Calculated properties

Crystal, Space group, Case, Functional, Calculated minimum direct band gap [eV]
HgLi2GeS2Se2, Fmm2, biaxially strained by -2% in the (001) plane, GLLB-SC, 2.427